Formula & Space group & Case & Theory & Cell volume per atom [Å3/atom] \\
\hline
TaNbN & P3m1 & +0.5% uniaxial strain along [0001] & PET-OMAD-S (machine-learned potential) & 13.2 \\